Zr6AlS2 in Pnnm by DFT-r2SCAN -> Zr 4d partial density of states at the Fermi level per eV per Zr atom 0.72, Al 3p partial density of states at the Fermi level per eV per Al atom 0.16, S 3p partial density of states at the Fermi level per eV per S atom 0.043
CeZn in Pm-3m, #221 by DFT-r2SCAN -> Ce 5d partial density of states at the Fermi level per eV per Ce atom 1.19, Ce 4f partial density of states at the Fermi level per eV per Ce atom 1.47, Zn 3d partial density of states at the Fermi level per eV per Zn atom 0.018
BaMg2RhIn in P4/mmm, #123 by DFT-r2SCAN -> Ba 5d partial density of states at the Fermi level per eV per Ba atom 1.09, Rh 4d partial density of states at the Fermi level per eV per Rh atom 0.44, In 5s partial density of states at the Fermi level per eV per In atom 0.012, In 5p partial density of states at the Fermi level per eV per In atom 0.53
Ca2FeIrO6 in C2/m by r2SCAN+U -> Ca 3d partial density of states at the Fermi level per eV per Ca atom 0.030, Fe 3d partial density of states at the Fermi level per eV per Fe atom 0.17, Ir 5d partial density of states at the Fermi level per eV per Ir atom 1.32, O 2p partial density of states at the Fermi level per eV per O atom 0.16
SrLa3Ru in Cmmm, #65 by DFT-r2SCAN -> Sr 4d partial density of states at the Fermi level per eV per Sr atom 0.67, La 5d partial density of states at the Fermi level per eV per La atom 1.06, La 4f partial density of states at the Fermi level per eV per La atom 0.089, Ru 4d partial density of states at the Fermi level per eV per Ru atom 0.21
Cu2MnGaTe4 in I-42m, #121 by r2SCAN+rVV10 -> Cu 3d partial density of states at the Fermi level per eV per Cu atom 0.33, Mn 3d partial density of states at the Fermi level per eV per Mn atom 0.15, Ga 4s partial density of states at the Fermi level per eV per Ga atom 0.009, Ga 4p partial density of states at the Fermi level per eV per Ga atom 0.046, Te 5s partial density of states at the Fermi level per eV per Te atom 0.007, Te 5p partial density of states at the Fermi level per eV per Te atom 0.44
Sc4Pt in I4/m, #87 by DFT-r2SCAN -> Sc 3d partial density of states at the Fermi level per eV per Sc atom 0.53, Pt 5d partial density of states at the Fermi level per eV per Pt atom 0.13
Ni2GaGe3 in C222_1, #20 by DFT-r2SCAN -> Ni 3d partial density of states at the Fermi level per eV per Ni atom 0.27, Ga 4s partial density of states at the Fermi level per eV per Ga atom 0.067, Ga 4p partial density of states at the Fermi level per eV per Ga atom 0.11, Ge 4s partial density of states at the Fermi level per eV per Ge atom 0.055, Ge 4p partial density of states at the Fermi level per eV per Ge atom 0.14
Ta4Nb2W3 in P-3m1 by DFT-r2SCAN -> Ta 5d partial density of states at the Fermi level per eV per Ta atom 0.74, Nb 4d partial density of states at the Fermi level per eV per Nb atom 1.12, W 5d partial density of states at the Fermi level per eV per W atom 0.66
YCu2In in P6_3/mmc, #194 by DFT-r2SCAN -> Y 4d partial density of states at the Fermi level per eV per Y atom 1.11, Cu 3d partial density of states at the Fermi level per eV per Cu atom 0.13, In 5s partial density of states at the Fermi level per eV per In atom 0.023, In 5p partial density of states at the Fermi level per eV per In atom 0.59
Pd2CuZn in P4/mmm, #123 by DFT-r2SCAN -> Pd 4d partial density of states at the Fermi level per eV per Pd atom 0.097, Cu 3d partial density of states at the Fermi level per eV per Cu atom 0.11, Zn 3d partial density of states at the Fermi level per eV per Zn atom 0.006
AgGa in P-6m2, #187 by DFT-r2SCAN -> Ag 4d partial density of states at the Fermi level per eV per Ag atom 0.055, Ga 4s partial density of states at the Fermi level per eV per Ga atom 0.10, Ga 4p partial density of states at the Fermi level per eV per Ga atom 0.28
TaPd2 in Immm by DFT-r2SCAN -> Ta 5d partial density of states at the Fermi level per eV per Ta atom 0.97, Pd 4d partial density of states at the Fermi level per eV per Pd atom 0.21
Hf2ZrAg in P4/mmm, #123 by DFT-r2SCAN -> Hf 5d partial density of states at the Fermi level per eV per Hf atom 0.92, Zr 4d partial density of states at the Fermi level per eV per Zr atom 0.44, Ag 4d partial density of states at the Fermi level per eV per Ag atom 0.042
CrCo2Ni5 in Pbam, #55 by DFT-r2SCAN -> Cr 3d partial density of states at the Fermi level per eV per Cr atom 0.99, Co 3d partial density of states at the Fermi level per eV per Co atom 1.07, Ni 3d partial density of states at the Fermi level per eV per Ni atom 0.98
VFeNiSi in F-43m by DFT-r2SCAN -> V 3d partial density of states at the Fermi level per eV per V atom 1.21, Fe 3d partial density of states at the Fermi level per eV per Fe atom 0.36, Ni 3d partial density of states at the Fermi level per eV per Ni atom 0.63, Si 3p partial density of states at the Fermi level per eV per Si atom 0.14